First-principles data

We ran ωB97M-V//ωB97X-D3(BJ) on gaseous Ga(dmae) (name: (2-dimethylaminoethoxo)gallium) and found that its Ga 4s contribution to the hole orbital after ionisation without geometry relaxation is 41 %, its Ga 4p contribution to the hole orbital after ionisation without geometry relaxation is 18 %, its O 2p contribution to the hole orbital after ionisation without geometry relaxation is 16 %, its N 2p contribution to the hole orbital after ionisation without geometry relaxation is 11 %, its C 2p contribution to the hole orbital after ionisation without geometry relaxation is 5 % and its r.m.s. radius of the orbital that loses an electron on vertical ionisation is 2.0 Å.
We ran ωB97M-V/C-PCM//B3LYP-D4 on the aqueous cleavage of the Si-Si bond of SiH(OH)-SiH2 in the ring SiH(OH)(SiH2)3 (a cluster model of amorphous silicon) by HF (extra explicit waters: 3, etchant: 1 M, mechanism: associative) (remark: this method missed its lab check; in ωB97M-V/SMD it lies below a neighboring minimum, so is no barrier from that side) and found that its G_rel of the 3rd TS (H transfer, T = 25 °C, zero at separated reactants) is 18.2 kJ/mol.
When the gas-phase dissociative ionization e⁻ + Ru(NH3) → Ru + NH3⁺ + 2 e⁻ is calculated with PBE0-D3(BJ)//ωB97X-D3(BJ) (remark: not checked against measurements; a ground state's spin is unsure; an atom's spin-orbit lowering may be too small), the thermodynamic threshold energy at 0 K is 10.42 eV.
We ran TASK on r²SCAN+rVV10 geometries on a zero-bias MIM junction of FE Hf0.5Zr0.5O2(001) (Pca2_1) with Mo(111) on both sides (8-cation-layer monodomain ordered-alloy film, abrupt interfaces, body-centered cubic molybdenum strained to match, cubic fluorite as the polarization reference) (remark: not checked against measurements; the electrode is strained by up to 6.3%; an electrode reconstructed) and found that its internal electric field along the film normal (positive along the polarization) is 5.2 MV/cm.
When Sr-Ge co-doped wurtzite GaN with 25% Sr and 25% Ge on the cation sites (fully relaxed Ga24Sr12Ge12N48 supercell, one special quasi-random structure) is calculated with DFT-LDA (remark: not checked against measurements; the gap is narrow, which makes responses unsure), the k_t² is 2.8 %.
When V_O+NH near the interface of amorphous Al2O3 on amorphous InGaZnO4 (depth in a-Al2O3 = 2.0 Å, relative to interface 1) is calculated with r²SCAN (remark: one site in one model; not checked against measurements), the NH binding energy (positive = bound) vs. the free radical, charge state +1 before and after is 4.09 eV and the NH binding energy (positive = bound) vs. the free radical, charge state 0 before and after is 5.38 eV.
When polar orthorhombic (Pca21) ZrO2 with Lu on 6.25% of the cation sites and Ta on 6.25% of the cation sites (stress-free, one quasi-random Zr28Lu2Ta2O64 cell) is calculated with r²SCAN (remark: not checked against measurements), the direction-averaged optical permittivity is 5.03.
We ran r²SCAN on yttrium- and fluorine-doped Hf0.5Zr0.5O2 in the nonpolar Pbcn o-phase (6.25% of cation sites and 3.12% of anion sites, respectively) (fully relaxed Hf15Zr15Y2O62F2 supercell, one special quasi-random structure) (remark: not checked against measurements) and found that its energy relative to the polar o-phase (Pca2_1) is 58.8 meV per formula unit.